First-principles data

Task: estimate the LAK on r2SCAN geometries result for a Ga atom (bonded to 4 O; 3.03 Å from the defect) at interstitial H (charge -1; as a hydroxyl; nearest metals Zn at 2.2 Å, Ga at 2.5 Å, Zn at 2.5 Å, Zn at 2.7 Å and Ga at 3.0 Å) in amorphous Ga-Zn oxide (Ga:Zn = 1:1) (remark: such values missed their lab check; a learned potential made the glass; metals trap two of the electrons; the sign means little, as η is near 1).
Answer: quadrupole interaction constant C_Q of the ⁷¹Ga nucleus 14.4 MHz

Task: estimate the DFT (r2SCAN) result for a Ga atom (with a share of the trapped electrons; neighbours O at 1.85, 2.00 and 2.00 Å; nearest metal Ga at 2.47 Å; 1.76 Å from the defect) at an O vacancy with one H 3.5 Å away (charge -1; as H on metal; the missing O was bonded to 2 Ga and 1 Zn; the metals nearest to the vacant site are Ga at 1.3 Å, Ga at 1.8 Å, Zn at 2.1 Å, Ga at 3.2 Å and Ga at 3.5 Å) in amorphous gallium-zinc oxide (2:1 Ga:Zn) (remark: such values missed their lab check; a learned potential made the glass; metals trap two of the electrons; the sign means little, as η is near 1).
Answer: quadrupole interaction constant C_Q of the ⁷¹Ga nucleus -25.6 MHz and EFG asymmetry parameter η 0.95

Q: What does DFT (r2SCAN) give for a Ga atom (bonded to 5 O; to 4 O without the defect; 3.56 Å from the defect) at an O vacancy (charge +2; the missing O was bonded to 1 In and 2 Ga; nearest metals In at 2.3 Å, Ga at 2.5 Å, Ga at 2.9 Å, Ga at 3.1 Å and Ga at 3.3 Å) in amorphous indium-gallium oxide (1:5 In:Ga) (remark: such values missed their lab check; a learned potential made the glass; includes a lasting rearrangement of the glass)?
A: The quadrupole interaction constant C_Q of the ⁷¹Ga nucleus is 17.8 MHz and the EFG asymmetry parameter η is 0.67.

Q: What does DFT (r2SCAN) give for a Ga atom (neighbours O at 1.84, 1.95, 1.99 and 2.02 Å; H at 1.71 Å; nearest metal Ga at 2.97 Å; 1.71 Å from the defect) at an O vacancy holding one H (charge +1; as H on metal; the missing O was bonded to 3 In and 1 Ga; nearest metals Ga at 1.9 Å, In at 2.1 Å, In at 2.3 Å, In at 2.7 Å and In at 3.6 Å) in amorphous indium-gallium oxide (1:2 In:Ga) (remark: such values missed their lab check; a learned potential made the glass)?
A: The quadrupole interaction constant C_Q of the ⁷¹Ga nucleus is -7.3 MHz and the EFG asymmetry parameter η is 0.63.

Q: What does HSE06 on r2SCAN geometries give for a Ga atom (bonded to 5 O; 3.69 Å from the defect) at an O vacancy (charge 0; the missing O was bonded to 3 Ga; nearest metals Ga at 1.6 Å, Ga at 1.8 Å, Ga at 2.1 Å, Ga at 3.1 Å and Ga at 3.3 Å) in amorphous-phase Ga2O3 (remark: such values missed their lab check; a learned potential made the glass; the sign means little, as η is near 1)?
A: The quadrupole interaction constant C_Q of the ⁷¹Ga nucleus is -17.5 MHz.

Q: What does HSE06 on r2SCAN geometries give for a Ga atom (bonded to 4 O; 2.68 Å from the defect) at interstitial H (charge -1; as H on metal; nearest metals In at 1.8 Å, In at 2.1 Å, Ga at 2.7 Å, Ga at 2.8 Å and In at 3.2 Å) in amorphous mixed oxide of indium, gallium and zinc in the atomic proportions 2:3:1 (remark: such values missed their lab check; a learned potential made the glass; the structure isn't a minimum in HSE06; usually not the lowest form at this charge; includes a lasting rearrangement of the glass)?
A: The quadrupole interaction constant C_Q of the ⁷¹Ga nucleus is -12.5 MHz.

Task: estimate the HSE06 on r2SCAN geometries result for a Ga atom (bonded to 5 O; 3.24 Å from the defect) at an O vacancy with one H 2.8 Å away (charge -1; as H on metal; the missing O was bonded to 3 Ga; the metals nearest to the vacant site are Ga at 1.5 Å, Ga at 1.6 Å, Ga at 2.3 Å, Ga at 2.9 Å and Ga at 3.1 Å) in amorphous Ga-Zn oxide (Ga:Zn = 5:1) (remark: such values missed their lab check; a learned potential made the glass; metals trap two of the electrons).
Answer: quadrupole interaction constant C_Q of the ⁷¹Ga nucleus 20.0 MHz

Task: estimate the HSE06 on r2SCAN geometries result for a Ga atom (bonded to 5 O; to 4 O without the defect; 3.02 Å from the defect) at interstitial H (charge -1; as a hydroxyl; nearest metals Ga at 2.4 Å, In at 2.4 Å, Ga at 2.5 Å, Zn at 2.6 Å and Ga at 2.7 Å) in amorphous mixed oxide of indium, gallium and zinc in the atomic proportions 1:4:1 (remark: such values missed their lab check; a learned potential made the glass; metals trap two of the electrons, and in HSE06 such forms are almost never as stable as charge +1).
Answer: quadrupole interaction constant C_Q of the ⁷¹Ga nucleus 14.7 MHz